Relaxed structures from a DFT study of the reaction O-H* + Ge2H6 → O-GeH3* + GeH4 (first ligand exchange; GeH3 = germyl) on α-cristobalite SiO2(101) with 4.9 single silanols per nm²

They can include metastable forms, forms that only their symmetry keeps from distorting, and reference structures, such as a clean host or a free molecule. Many lattices were held, and may come from another functional. Learned potentials proposed many of the starting structures, and made any amorphous part.

A slab (2 Ge, 22 H, 64 O and 32 Si atoms), relaxed in r2SCAN+rVV10 with the first 40 atoms held:
120
Lattice="12.8567 0 0 -2.0524 12.6918 0 0 0 25" pbc="T T F"
H 7.08 2.814 6
H 3.353 5.987 6
H -0.375 9.16 6
H 8.755 12.333 6
H 1.73 0.184 6.474
H 10.859 3.357 6.474
H 7.132 6.53 6.474
H 3.405 9.703 6.474
O 5.86 1.102 7.332
O 2.133 4.275 7.332
O 11.262 7.448 7.332
O 7.535 10.621 7.332
Si 6.589 2.542 7.355
Si 2.862 5.715 7.355
Si -0.866 8.888 7.355
Si 8.264 12.061 7.355
Si 2.254 0.294 7.843
O 9.266 0.518 7.774
Si 11.383 3.467 7.843
O 5.539 3.691 7.774
Si 7.656 6.64 7.843
O 1.812 6.864 7.774
Si 3.929 9.813 7.843
O 10.942 10.037 7.774
O 0 2.816 7.898
O 9.129 5.989 7.898
O 5.402 9.162 7.898
O 1.675 12.335 7.898
Si 5.232 0.017 8.345
O 2.383 1.84 8.29
Si 1.505 3.19 8.345
O 11.512 5.013 8.29
Si 10.634 6.363 8.345
O 7.785 8.186 8.29
Si 6.907 9.536 8.345
O 4.058 11.358 8.29
O 7.806 2.577 8.414
O 4.078 5.75 8.414
O 0.351 8.923 8.414
O 9.48 12.096 8.414
Si 1.645 8.065 8.85
Si 9.106 1.72 8.856
O 10.409 2.674 8.865
Si 5.377 4.893 8.856
O 6.681 5.847 8.867
O 2.955 9.013 8.869
Si 10.783 11.24 8.853
O -0.773 12.196 8.865
O 5.263 0.654 9.825
O 1.539 3.838 9.82
O 10.652 7.005 9.823
O 6.94 10.141 9.842
O 1.393 7.494 10.339
O 8.916 1.156 10.359
O 5.175 4.337 10.361
O 10.604 10.674 10.354
O 0.076 2.154 11.201
O 9.194 5.339 11.233
O 1.796 11.636 11.23
Si 4.602 0.379 11.266
Si 0.859 3.571 11.252
Si 9.984 6.756 11.266
O 5.477 8.501 11.291
Si 6.293 9.904 11.298
O 3.56 1.568 11.604
O -0.167 4.768 11.59
O 8.973 7.964 11.613
O 5.285 11.128 11.611
Si 9.393 1.366 11.895
Si 5.64 4.516 11.904
Si 1.9 7.66 11.865
Si 11.083 10.888 11.888
O 3.369 7.006 12.004
O 10.868 0.76 12.134
O 7.121 3.922 12.129
O -0.302 10.275 12.133
O 9.499 2.931 12.282
O 5.729 6.072 12.345
O 2.051 9.213 12.287
O -1.655 12.455 12.269
O 5.762 0.414 12.394
Si 12.416 1.137 12.362
O 2.016 3.575 12.383
Si 8.664 4.31 12.376
O 11.15 6.759 12.386
Si 4.881 7.447 12.362
O 7.44 9.906 12.437
Si 1.252 10.616 12.377
Si 3.328 2.698 12.743
Si -0.4 5.88 12.748
O 8.349 0.571 12.844
O 4.602 3.692 12.834
O 0.878 6.87 12.841
Si 8.793 9.075 12.788
O 10.025 10.121 12.83
Si 5.038 12.252 12.752
O -0.212 1.86 13.809
O 8.853 5.015 13.834
O 4.997 8.205 13.801
O 1.492 11.318 13.831
H 0.692 1.807 14.154
O 2.969 1.979 14.16
H 9.758 5.039 14.176
O -0.747 5.142 14.157
O 8.686 8.368 14.238
H 2.4 11.27 14.166
O 4.695 11.523 14.17
H 3.32 1.092 14.305
H -0.453 4.227 14.256
H 8.492 7.424 14.257
H 5.125 10.67 14.319
H 4.708 7.733 14.59
H 6.67 9.868 15.728
H 2.853 9.74 16.125
H 3.911 7.53 16.39
Ge 3.816 8.939 16.999
Ge 6.002 9.932 17.098
H 5.891 11.385 17.542
H 6.857 9.159 18.096
H 3.214 8.776 18.39

A slab (2 Ge, 22 H, 64 O and 32 Si atoms), relaxed in r2SCAN+rVV10 with the first 40 atoms held:
120
Lattice="12.8567 0 0 -2.0524 12.6918 0 0 0 25" pbc="T T F"
H 7.08 2.814 6
H 3.353 5.987 6
H -0.375 9.16 6
H 8.755 12.333 6
H 1.73 0.184 6.474
H 10.859 3.357 6.474
H 7.132 6.53 6.474
H 3.405 9.703 6.474
O 5.86 1.102 7.332
O 2.133 4.275 7.332
O 11.262 7.448 7.332
O 7.535 10.621 7.332
Si 6.589 2.542 7.355
Si 2.862 5.715 7.355
Si -0.866 8.888 7.355
Si 8.264 12.061 7.355
Si 2.254 0.294 7.843
O 9.266 0.518 7.774
Si 11.383 3.467 7.843
O 5.539 3.691 7.774
Si 7.656 6.64 7.843
O 1.812 6.864 7.774
Si 3.929 9.813 7.843
O 10.942 10.037 7.774
O 0 2.816 7.898
O 9.129 5.989 7.898
O 5.402 9.162 7.898
O 1.675 12.335 7.898
Si 5.232 0.017 8.345
O 2.383 1.84 8.29
Si 1.505 3.19 8.345
O 11.512 5.013 8.29
Si 10.634 6.363 8.345
O 7.785 8.186 8.29
Si 6.907 9.536 8.345
O 4.058 11.358 8.29
O 7.806 2.577 8.414
O 4.078 5.75 8.414
O 0.351 8.923 8.414
O 9.48 12.096 8.414
Si 1.648 8.066 8.849
Si 9.107 1.72 8.851
O 10.409 2.677 8.865
Si 5.376 4.89 8.853
O 6.679 5.847 8.868
O 2.956 9.015 8.869
Si 10.782 11.24 8.852
O -0.772 12.195 8.865
O 5.274 0.652 9.827
O 1.545 3.841 9.818
O 10.643 7.001 9.828
O 6.914 10.147 9.842
O 8.93 1.141 10.347
O 5.167 4.3 10.342
O 1.411 7.499 10.343
O 10.601 10.676 10.355
O 0.088 2.152 11.194
O 1.809 11.619 11.212
Si 4.613 0.364 11.265
Si 0.871 3.568 11.251
O 9.179 5.361 11.259
Si 9.987 6.766 11.283
O 5.5 8.496 11.319
Si 6.285 9.917 11.311
O 3.563 1.546 11.602
O -0.157 4.761 11.596
O 8.995 7.986 11.643
O 5.276 11.133 11.654
Si 9.417 1.373 11.874
Si 5.654 4.479 11.877
Si 1.92 7.656 11.868
Si -1.757 10.892 11.882
O 3.386 7.003 12.026
O 10.886 0.751 12.129
O 7.13 3.867 12.086
O -0.288 10.263 12.111
O 9.54 2.942 12.235
O 5.758 6.04 12.28
O 2.066 9.208 12.308
O -1.627 12.457 12.262
O 5.755 0.388 12.409
Si 12.432 1.134 12.355
O 2.03 3.564 12.38
Si 8.66 4.292 12.369
O 11.163 6.748 12.394
Si 4.912 7.413 12.366
O 7.458 9.936 12.423
Si 1.262 10.61 12.363
Si 3.34 2.683 12.737
O 8.364 0.609 12.83
O 4.616 3.672 12.826
Si -0.385 5.874 12.752
O 0.89 6.869 12.836
Si 8.806 9.115 12.798
O 10.054 10.137 12.846
Si 5.058 12.274 12.79
O -0.199 1.854 13.804
O 5.081 8.085 13.837
O 1.477 11.332 13.814
O 8.786 4.935 13.854
H 0.71 1.818 14.14
O 2.982 1.963 14.156
H -0.462 4.206 14.239
O -0.692 5.142 14.172
H 9.677 5.101 14.188
H 2.367 11.258 14.186
O 4.819 11.627 14.245
H 3.308 1.061 14.275
O 8.7 8.466 14.277
H 8.07 7.749 14.398
H 4.514 7.764 14.546
H 7.411 11.501 14.969
H 0.68 8.593 15.328
H 2.735 7.191 15.387
Ge 6.022 11.244 15.533
H 2.898 9.609 15.866
H 5.785 9.79 15.903
Ge 2.01 8.379 16.025
H 5.676 12.187 16.68
H 1.819 8.087 17.505

A slab (2 Ge, 22 H, 64 O and 32 Si atoms), relaxed in r2SCAN+rVV10 with the first 40 atoms held:
120
Lattice="12.8567 0 0 -2.0524 12.6918 0 0 0 25" pbc="T T F"
H 7.08 2.814 6
H 3.353 5.987 6
H -0.375 9.16 6
H 8.755 12.333 6
H 1.73 0.184 6.474
H 10.859 3.357 6.474
H 7.132 6.53 6.474
H 3.405 9.703 6.474
O 5.86 1.102 7.332
O 2.133 4.275 7.332
O 11.262 7.448 7.332
O 7.535 10.621 7.332
Si 6.589 2.542 7.355
Si 2.862 5.715 7.355
Si -0.866 8.888 7.355
Si 8.264 12.061 7.355
Si 2.254 0.295 7.843
O 9.267 0.518 7.774
Si 11.383 3.467 7.843
O 5.539 3.691 7.774
Si 7.656 6.64 7.843
O 1.812 6.864 7.774
Si 3.929 9.813 7.843
O 10.941 10.037 7.774
O 0 2.816 7.898
O 9.129 5.989 7.898
O 5.402 9.162 7.898
O 1.675 12.335 7.898
Si 5.232 0.017 8.345
O 2.383 1.84 8.29
Si 1.505 3.19 8.345
O 11.512 5.013 8.29
Si 10.634 6.363 8.345
O 7.785 8.186 8.29
Si 6.907 9.536 8.345
O 4.058 11.358 8.29
O 7.806 2.577 8.414
O 4.078 5.75 8.414
O 0.351 8.923 8.414
O 9.481 12.096 8.414
Si 9.107 1.719 8.853
O 10.408 2.677 8.865
Si 5.378 4.892 8.853
O 6.68 5.848 8.865
Si 1.651 8.065 8.855
O 2.954 9.021 8.866
Si 10.781 11.238 8.853
O -0.774 12.195 8.866
O 5.25 0.659 9.824
O 1.52 3.834 9.823
O 10.654 7.009 9.822
O 6.914 10.177 9.825
O 8.929 1.138 10.352
O 5.18 4.316 10.35
O 1.458 7.495 10.355
O 10.587 10.667 10.353
O 0.036 2.186 11.234
O 9.152 5.372 11.221
O 5.429 8.539 11.247
O 1.716 11.701 11.235
Si 4.559 0.425 11.258
Si 0.83 3.6 11.257
Si 9.959 6.777 11.254
Si 6.23 9.948 11.264
O 3.543 1.64 11.575
O -0.183 4.815 11.579
O 8.951 7.996 11.574
O 5.23 11.173 11.594
Si 9.374 1.381 11.892
Si 5.637 4.538 11.89
Si 1.91 7.712 11.897
Si 11.044 10.887 11.892
O 10.84 0.777 12.195
O 9.491 2.956 12.225
O 7.108 3.933 12.152
O 3.379 7.106 12.166
O -0.343 10.284 12.159
O 5.753 6.107 12.251
O 2.027 9.28 12.267
O -1.699 12.456 12.259
O 5.709 0.449 12.396
Si 12.396 1.151 12.387
O 1.986 3.618 12.391
Si 8.654 4.328 12.366
O 11.109 6.786 12.393
Si 4.928 7.489 12.387
O 7.389 9.962 12.393
Si 1.206 10.664 12.382
Si 3.31 2.752 12.734
Si -0.421 5.925 12.739
Si 8.716 9.101 12.738
Si 4.991 12.293 12.744
O 8.303 0.613 12.831
O 4.578 3.752 12.831
O 0.845 6.929 12.832
O 9.983 10.102 12.83
O -0.191 1.843 13.84
O 8.896 5.017 13.824
O 1.446 11.361 13.838
O 5.175 8.161 13.85
O 2.953 2.013 14.142
O -0.771 5.189 14.149
O 8.375 8.361 14.148
H 0.725 1.801 14.156
H 9.796 4.941 14.176
H 6.086 8.124 14.178
H 2.351 11.307 14.179
O 4.645 11.58 14.167
H 3.334 1.141 14.3
H -0.389 4.318 14.313
H 8.751 7.484 14.295
H 5.096 10.756 14.381
H 9.912 2.401 14.835
H 7.695 11.438 14.759
H 10.077 11.868 15.28
Ge 8.649 12.045 15.785
Ge 10.187 1.67 16.144
H 11.351 2.369 16.845
H 8.95 1.802 17.031
H 8.495 11.271 17.093

A slab (2 Ge, 22 H, 64 O and 32 Si atoms), relaxed in r2SCAN+rVV10 with the first 40 atoms held:
120
Lattice="12.8567 0 0 -2.0524 12.6918 0 0 0 25" pbc="T T F"
H 7.08 2.814 6
H 3.353 5.987 6
H -0.375 9.16 6
H 8.755 12.333 6
H 1.73 0.184 6.474
H 10.859 3.357 6.474
H 7.132 6.53 6.474
H 3.405 9.703 6.474
O 5.86 1.102 7.332
O 2.133 4.275 7.332
O 11.262 7.448 7.332
O 7.535 10.621 7.332
Si 6.589 2.542 7.355
Si 2.862 5.715 7.355
Si -0.866 8.888 7.355
Si 8.264 12.061 7.355
Si 2.254 0.295 7.843
O 9.267 0.518 7.774
Si 11.383 3.467 7.843
O 5.539 3.691 7.774
Si 7.656 6.64 7.843
O 1.812 6.864 7.774
Si 3.929 9.813 7.843
O 10.941 10.037 7.774
O 0 2.816 7.898
O 9.129 5.989 7.898
O 5.402 9.162 7.898
O 1.675 12.335 7.898
Si 5.232 0.017 8.345
O 2.383 1.84 8.29
Si 1.505 3.19 8.345
O 11.512 5.013 8.29
Si 10.634 6.363 8.345
O 7.785 8.186 8.29
Si 6.907 9.536 8.345
O 4.058 11.358 8.29
O 7.806 2.577 8.414
O 4.078 5.75 8.414
O 0.351 8.923 8.414
O 9.481 12.096 8.414
Si 9.106 1.72 8.853
O 10.409 2.675 8.865
Si 5.378 4.891 8.853
O 6.68 5.848 8.865
Si 1.651 8.065 8.854
O 2.954 9.02 8.866
Si 10.782 11.239 8.853
O -0.773 12.195 8.866
O 5.251 0.665 9.819
O 1.526 3.833 9.823
O 10.654 7.008 9.822
O 6.906 10.169 9.832
O 5.187 4.304 10.347
O 1.449 7.489 10.35
O 8.919 1.149 10.353
O 10.593 10.667 10.352
O 0.069 2.166 11.234
O 9.179 5.346 11.223
O 1.749 11.683 11.23
Si 4.571 0.417 11.255
Si 0.848 3.588 11.26
Si 9.969 6.76 11.257
O 5.459 8.525 11.282
Si 6.246 9.941 11.286
O 3.541 1.619 11.581
O -0.175 4.794 11.587
O 8.949 7.968 11.588
O 5.239 11.156 11.634
Si 9.391 1.371 11.888
Si 5.653 4.518 11.884
Si 1.923 7.693 11.887
Si 11.067 10.873 11.888
O 10.859 0.759 12.147
O 7.127 3.912 12.14
O 3.39 7.072 12.124
O -0.316 10.273 12.138
O 5.77 6.085 12.248
O 9.513 2.938 12.261
O 2.05 9.259 12.264
O -1.682 12.439 12.275
O 5.729 0.456 12.382
Si 12.408 1.133 12.38
O 2.005 3.613 12.392
Si 8.67 4.31 12.371
O 11.125 6.777 12.39
Si 4.932 7.458 12.393
O 7.421 9.965 12.402
Si 1.233 10.646 12.375
Si 3.323 2.738 12.736
Si -0.407 5.913 12.739
Si 8.738 9.087 12.743
O 8.333 0.595 12.834
O 4.599 3.727 12.827
O 0.862 6.911 12.829
O 10.019 10.071 12.824
Si 5.001 12.3 12.76
O -0.212 1.832 13.837
O 8.901 5.009 13.827
O 1.469 11.341 13.831
O 5.118 8.09 13.877
O 2.967 2.007 14.149
H 0.698 1.793 14.168
H 9.808 4.963 14.166
O -0.76 5.181 14.152
H 6.022 8.125 14.22
O 8.41 8.368 14.167
H 2.371 11.284 14.179
O 4.622 11.653 14.202
H 3.35 1.136 14.309
H -0.386 4.305 14.305
H 8.751 7.476 14.305
H 5.199 10.987 14.598
H 9.379 11.837 14.734
H 9.712 0.838 15.35
H 6.294 10.021 15.714
Ge 8.539 12.401 15.871
Ge 7.181 10.651 16.799
H 11.516 0.255 16.955
H 8.022 9.516 17.373
H 6.245 11.177 17.885

A slab (2 Ge, 22 H, 64 O and 32 Si atoms), relaxed in r2SCAN+rVV10 with the first 40 atoms held:
120
Lattice="12.8567 0 0 -2.0524 12.6918 0 0 0 25" pbc="T T F"
H 7.08 2.814 6
H 3.353 5.987 6
H -0.375 9.16 6
H 8.755 12.333 6
H 1.73 0.184 6.474
H 10.859 3.357 6.474
H 7.132 6.53 6.474
H 3.405 9.703 6.474
O 5.86 1.102 7.332
O 2.133 4.275 7.332
O 11.262 7.448 7.332
O 7.535 10.621 7.332
Si 6.589 2.542 7.355
Si 2.862 5.715 7.355
Si -0.866 8.888 7.355
Si 8.264 12.061 7.355
Si 2.254 0.295 7.843
O 9.267 0.518 7.774
Si 11.383 3.467 7.843
O 5.539 3.691 7.774
Si 7.656 6.64 7.843
O 1.812 6.864 7.774
Si 3.929 9.813 7.843
O 10.941 10.037 7.774
O 0 2.816 7.898
O 9.129 5.989 7.898
O 5.402 9.162 7.898
O 1.675 12.335 7.898
Si 5.232 0.017 8.345
O 2.383 1.84 8.29
Si 1.505 3.19 8.345
O 11.512 5.013 8.29
Si 10.634 6.363 8.345
O 7.785 8.186 8.29
Si 6.907 9.536 8.345
O 4.058 11.358 8.29
O 7.806 2.577 8.414
O 4.078 5.75 8.414
O 0.351 8.923 8.414
O 9.481 12.096 8.414
Si 9.106 1.719 8.855
O 10.408 2.675 8.866
Si 5.379 4.893 8.854
O 6.681 5.848 8.866
Si 1.652 8.065 8.852
O 2.953 9.022 8.866
Si 10.781 11.238 8.855
O -0.774 12.194 8.866
O 5.247 0.661 9.823
O 1.517 3.831 9.824
O 10.651 7.005 9.824
O 6.926 10.18 9.822
O 1.463 7.48 10.346
O 8.911 1.149 10.355
O 5.185 4.325 10.355
O 10.589 10.666 10.355
O 0.045 2.178 11.24
O 9.175 5.352 11.236
O 5.445 8.53 11.232
O 1.708 11.713 11.237
Si 4.56 0.431 11.26
Si 0.831 3.596 11.261
Si 9.964 6.768 11.259
Si 6.238 9.944 11.257
O 3.552 1.65 11.586
O -0.188 4.807 11.585
O 8.949 7.982 11.581
O 5.223 11.159 11.576
Si 9.368 1.364 11.896
Si 5.644 4.546 11.894
Si 1.92 7.709 11.885
Si 11.044 10.883 11.896
O 10.839 0.76 12.16
O 7.113 3.937 12.158
O 3.391 7.11 12.162
O 2.033 9.282 12.228
O -0.341 10.28 12.164
O 9.482 2.932 12.269
O 5.765 6.113 12.264
O -1.699 12.45 12.268
O 5.716 0.444 12.394
Si 12.387 1.141 12.386
O 1.987 3.624 12.394
Si 8.662 4.317 12.383
O 11.119 6.791 12.394
Si 4.939 7.495 12.382
O 7.393 9.964 12.391
Si 1.209 10.661 12.374
Si 3.314 2.765 12.741
Si -0.413 5.927 12.737
Si 8.715 9.096 12.738
Si 4.987 12.268 12.736
O 8.307 0.576 12.834
O 4.581 3.766 12.834
O 0.859 6.922 12.821
O 9.985 10.094 12.834
O -0.23 1.831 13.843
O 8.902 5.012 13.839
O 5.186 8.193 13.836
O 1.465 11.333 13.839
O 8.357 8.362 14.147
H 2.386 11.326 14.148
O 4.629 11.525 14.142
H 0.679 1.789 14.177
O 2.961 2.04 14.156
H 9.808 4.965 14.177
O -0.757 5.207 14.157
H 6.098 8.149 14.163
H 3.379 1.193 14.348
H -0.362 4.344 14.332
H 8.742 7.492 14.309
H 4.986 10.64 14.289
H 2.432 8.397 15.027
H -0.008 8.864 15.015
Ge 1.213 8.661 15.907
H 2.64 11.521 16.587
H 0.977 7.432 16.784
Ge 1.61 10.61 17.26
H 0.331 11.417 17.464
H 2.163 10.227 18.63

A slab (2 Ge, 22 H, 64 O and 32 Si atoms), relaxed in r2SCAN+rVV10 with the first 40 atoms held:
120
Lattice="12.8567 0 0 -2.0524 12.6918 0 0 0 25" pbc="T T F"
H 7.08 2.814 6
H 3.353 5.987 6
H -0.375 9.16 6
H 8.755 12.333 6
H 1.73 0.184 6.474
H 10.859 3.357 6.474
H 7.132 6.53 6.474
H 3.405 9.703 6.474
O 5.86 1.102 7.332
O 2.133 4.275 7.332
O 11.262 7.448 7.332
O 7.535 10.621 7.332
Si 6.589 2.542 7.355
Si 2.862 5.715 7.355
Si -0.866 8.888 7.355
Si 8.264 12.061 7.355
Si 2.254 0.294 7.843
O 9.266 0.518 7.774
Si 11.383 3.467 7.843
O 5.539 3.691 7.774
Si 7.656 6.64 7.843
O 1.812 6.864 7.774
Si 3.929 9.813 7.843
O 10.942 10.037 7.774
O 0 2.816 7.898
O 9.129 5.989 7.898
O 5.402 9.162 7.898
O 1.675 12.335 7.898
Si 5.232 0.017 8.345
O 2.383 1.84 8.29
Si 1.505 3.19 8.345
O 11.512 5.013 8.29
Si 10.634 6.363 8.345
O 7.785 8.186 8.29
Si 6.907 9.536 8.345
O 4.058 11.358 8.29
O 7.806 2.577 8.414
O 4.078 5.75 8.414
O 0.351 8.923 8.414
O 9.48 12.096 8.414
Si 9.106 1.718 8.854
O 10.408 2.675 8.866
Si 5.378 4.892 8.854
O 6.68 5.849 8.866
Si 1.652 8.065 8.853
O 2.953 9.023 8.866
Si 10.781 11.239 8.853
O -0.774 12.195 8.866
O 5.249 0.661 9.824
O 1.52 3.835 9.824
O 10.64 7.009 9.823
O 6.924 10.181 9.823
O 1.468 7.483 10.349
O 8.915 1.139 10.351
O 5.187 4.32 10.354
O 10.593 10.664 10.351
O 0.03 2.206 11.244
O 9.156 5.375 11.248
O 5.433 8.544 11.238
O 1.697 11.732 11.247
Si 4.56 0.443 11.261
Si 0.832 3.613 11.262
Si 9.954 6.784 11.262
Si 6.231 9.955 11.257
O 3.559 1.67 11.577
O -0.17 4.837 11.585
O 8.955 8.01 11.591
O 5.221 11.176 11.571
Si 9.371 1.369 11.891
Si 5.645 4.549 11.892
Si 1.925 7.726 11.886
Si 11.048 10.9 11.889
O 10.841 0.765 12.164
O 9.487 2.941 12.241
O 7.111 3.937 12.165
O 5.766 6.119 12.246
O 3.39 7.12 12.175
O 2.039 9.301 12.218
O -0.344 10.286 12.168
O -1.685 12.471 12.238
O 5.713 0.455 12.397
Si 12.389 1.153 12.382
O 1.986 3.633 12.397
Si 8.66 4.319 12.386
O 11.116 6.801 12.389
Si 4.941 7.499 12.385
O 7.382 9.976 12.396
Si 1.205 10.672 12.379
Si 3.316 2.775 12.74
Si -0.41 5.953 12.738
Si 8.715 9.129 12.743
Si 4.987 12.282 12.736
O 8.307 0.591 12.832
O 4.579 3.781 12.838
O 0.855 6.959 12.831
O 9.977 10.136 12.831
O -0.22 1.824 13.847
O 5.202 8.179 13.844
O 8.906 4.983 13.852
O 1.453 11.33 13.85
O 2.963 2.038 14.149
O 4.636 11.54 14.143
H 0.691 1.782 14.172
H 9.817 4.948 14.179
O -0.753 5.236 14.161
H 6.114 8.129 14.168
O 8.364 8.416 14.164
H 2.365 11.282 14.176
H 3.381 1.189 14.332
H 5.034 10.678 14.312
H -0.321 4.397 14.359
H 8.857 7.627 14.413
H -1.227 8.38 14.533
H 2.511 8.657 14.98
H 1.774 6.45 15.834
Ge -0.629 8.673 15.905
Ge 1.659 7.958 16.036
H -0.737 10.173 16.162
H 11.389 7.942 16.954
H 2.226 8.308 17.412

A slab (16 H, 64 O and 32 Si atoms), relaxed in r2SCAN+rVV10 with the first 40 atoms held:
112
Lattice="12.8567 0 0 -2.0524 12.6918 0 0 0 25" pbc="T T F"
H 7.08 2.814 6
H 3.353 5.987 6
H -0.375 9.16 6
H 8.755 12.333 6
H 1.73 0.184 6.474
H 10.859 3.357 6.474
H 7.132 6.53 6.474
H 3.405 9.703 6.474
O 5.86 1.102 7.332
O 2.133 4.275 7.332
O 11.262 7.448 7.332
O 7.535 10.621 7.332
Si 6.589 2.542 7.355
Si 2.862 5.715 7.355
Si -0.866 8.888 7.355
Si 8.264 12.061 7.355
Si 2.254 0.294 7.843
O 9.266 0.518 7.774
Si 11.383 3.467 7.843
O 5.539 3.691 7.774
Si 7.656 6.64 7.843
O 1.812 6.864 7.774
Si 3.929 9.813 7.843
O 10.942 10.037 7.774
O 0 2.816 7.898
O 9.129 5.989 7.898
O 5.402 9.162 7.898
O 1.675 12.335 7.898
Si 5.232 0.017 8.345
O 2.383 1.84 8.29
Si 1.505 3.19 8.345
O 11.512 5.013 8.29
Si 10.634 6.363 8.345
O 7.785 8.186 8.29
Si 6.907 9.536 8.345
O 4.058 11.358 8.29
O 7.806 2.577 8.414
O 4.078 5.75 8.414
O 0.351 8.923 8.414
O 9.48 12.096 8.414
Si 1.646 8.065 8.85
Si 9.106 1.72 8.855
O 10.409 2.674 8.866
Si 5.378 4.894 8.855
O 6.681 5.848 8.867
O 2.956 9.014 8.869
Si 10.782 11.239 8.853
O -0.773 12.196 8.865
O 5.262 0.656 9.825
O 1.539 3.837 9.82
O 10.655 7.007 9.822
O 6.932 10.143 9.841
O 1.399 7.49 10.338
O 8.915 1.156 10.359
O 5.178 4.338 10.362
O 10.601 10.674 10.355
O 0.073 2.157 11.206
O 9.189 5.343 11.226
O 1.787 11.646 11.23
Si 4.596 0.387 11.265
Si 0.857 3.575 11.252
Si 9.982 6.759 11.263
O 5.458 8.519 11.301
Si 6.286 9.916 11.3
O 3.558 1.58 11.599
O -0.169 4.774 11.584
O 8.971 7.967 11.606
O 5.283 11.144 11.613
Si 9.39 1.371 11.895
Si 5.641 4.52 11.904
Si 1.903 7.664 11.864
Si 11.077 10.887 11.89
O 3.372 7.015 12.016
O 10.863 0.763 12.138
O 7.122 3.928 12.136
O -0.306 10.276 12.135
O 9.501 2.937 12.278
O 5.734 6.077 12.343
O 2.05 9.221 12.273
O -1.662 12.454 12.272
O 5.753 0.422 12.396
Si 12.412 1.139 12.365
O 2.013 3.583 12.385
Si 8.667 4.316 12.374
O 11.145 6.76 12.387
Si 4.885 7.451 12.372
O 7.44 9.92 12.43
Si 1.248 10.62 12.375
Si 3.326 2.707 12.742
Si -0.401 5.884 12.743
O 8.341 0.586 12.846
O 4.6 3.702 12.835
O 0.875 6.877 12.836
Si 8.783 9.075 12.783
O 10.023 10.113 12.831
Si 5.031 12.265 12.755
O -0.216 1.862 13.812
O 8.871 5.027 13.828
O 5.016 8.191 13.82
O 1.49 11.315 13.831
O -0.745 5.139 14.15
H 0.688 1.808 14.159
O 2.969 1.987 14.159
H -0.451 4.224 14.246
H 9.776 5.019 14.173
H 8.602 7.393 14.235
O 8.628 8.358 14.222
H 2.4 11.276 14.162
O 4.683 11.543 14.174
H 3.325 1.103 14.308
H 5.125 10.706 14.359
H 5.038 7.641 14.607

A slab (1 Ge, 18 H, 64 O and 32 Si atoms), relaxed in r2SCAN+rVV10 with the first 40 atoms held:
115
Lattice="12.8567 0 0 -2.0524 12.6918 0 0 0 25" pbc="T T F"
H 7.08 2.814 6
H 3.353 5.987 6
H -0.375 9.16 6
H 8.755 12.333 6
H 1.73 0.184 6.474
H 10.859 3.357 6.474
H 7.132 6.53 6.474
H 3.405 9.703 6.474
O 5.86 1.102 7.332
O 2.133 4.275 7.332
O 11.262 7.448 7.332
O 7.535 10.621 7.332
Si 6.589 2.542 7.355
Si 2.862 5.715 7.355
Si -0.866 8.888 7.355
Si 8.264 12.061 7.355
Si 2.254 0.295 7.843
O 9.267 0.518 7.774
Si 11.383 3.467 7.843
O 5.539 3.691 7.774
Si 7.656 6.64 7.843
O 1.812 6.864 7.774
Si 3.929 9.813 7.843
O 10.941 10.037 7.774
O 0 2.816 7.898
O 9.129 5.989 7.898
O 5.402 9.162 7.898
O 1.675 12.335 7.898
Si 5.232 0.017 8.345
O 2.383 1.84 8.29
Si 1.505 3.19 8.345
O 11.512 5.013 8.29
Si 10.634 6.363 8.345
O 7.785 8.186 8.29
Si 6.907 9.536 8.345
O 4.058 11.358 8.29
O 7.806 2.577 8.414
O 4.078 5.75 8.414
O 0.351 8.923 8.414
O 9.481 12.096 8.414
Si 9.106 1.72 8.853
O 10.408 2.675 8.865
Si 5.378 4.891 8.852
O 6.68 5.849 8.865
Si 1.651 8.065 8.854
O 2.954 9.021 8.866
Si 10.782 11.238 8.854
O -0.774 12.195 8.866
O 5.252 0.668 9.818
O 1.528 3.836 9.822
O 10.664 7.01 9.82
O 6.895 10.172 9.83
O 5.187 4.297 10.342
O 8.92 1.152 10.356
O 1.455 7.488 10.351
O 10.595 10.669 10.357
O 0.059 2.182 11.234
O 9.163 5.372 11.219
O 1.737 11.696 11.228
Si 4.57 0.425 11.253
Si 0.846 3.599 11.259
Si 9.97 6.777 11.251
O 5.437 8.553 11.3
Si 6.236 9.962 11.288
O 3.543 1.631 11.574
O -0.171 4.81 11.583
O 8.965 7.999 11.568
O 5.244 11.191 11.631
Si 9.39 1.392 11.888
Si 5.651 4.527 11.878
Si 1.921 7.702 11.889
Si 11.061 10.887 11.895
O 7.124 3.925 12.146
O 3.384 7.08 12.146
O 10.854 0.773 12.16
O 9.518 2.962 12.244
O 5.768 6.097 12.221
O -0.323 10.286 12.157
O 2.044 9.27 12.255
O -1.684 12.455 12.267
O 5.723 0.461 12.383
Si 12.404 1.147 12.381
O 2.002 3.619 12.394
Si 8.667 4.329 12.365
O 11.119 6.783 12.392
Si 4.929 7.467 12.401
O 7.421 9.979 12.392
Si 1.229 10.657 12.374
Si 3.323 2.747 12.732
Si -0.41 5.924 12.738
Si 8.736 9.102 12.734
O 8.329 0.635 12.849
O 4.595 3.743 12.826
O 0.853 6.929 12.832
O 10.006 10.101 12.84
Si 5.006 12.322 12.774
O -0.211 1.842 13.838
O 8.904 5.026 13.822
O 1.485 11.347 13.831
O 5.135 8.064 13.897
O 2.978 2.008 14.144
O -0.761 5.187 14.148
O 8.401 8.35 14.14
H 0.701 1.804 14.164
H 9.814 4.981 14.155
H 8.728 7.448 14.25
H 6.051 8.136 14.199
H 2.397 11.293 14.154
O 4.693 11.656 14.206
H 3.34 1.123 14.277
H -0.391 4.308 14.294
H 6.952 10.497 15.11
Ge 5.718 11.223 15.619
H 6.062 12.536 16.312
H 4.815 10.338 16.462
